With HSE06 (VASP, on relaxed structures), we obtain for Si hopping along O-Si⁴⁺-O at a Si(001)/SiO2 interface, model A (around 18: Si-O-Si 144° and 154°) at +0.7% strain a migration barrier of 2.01 eV.
Calculations on the Si²⁺–O–Si⁴⁺ migration pathway for S across bridge #29 (171° angle at O) at the model A Si(001)–SiO$_2$ interface with HSE06 (VASP, on relaxed structures, cutoff ev: 550, fock grid: Normal, force limit: 0.02) yield a migration barrier of 0.68 eV.
With HSE06 (VASP, on relaxed structures), we obtain for the germanium jump along Si⁰→Si³⁺→O in Si(110)/SiO$_2$ interface model D (entry 12: Si-Si distance 2.36 Å, Si-O-Si angle 127°) a migration barrier of 3.93 eV.
With r2SCAN (VASP, relaxed, arrangements: 3, repeats: 2x1x1), we obtain for boron diffusing along the Si²⁺–O–Si⁴⁺ bridge (across site 29, ∠Si–O–Si = 160°) in Si(001)/SiO$_2$ interface model B a migration barrier of 0 eV.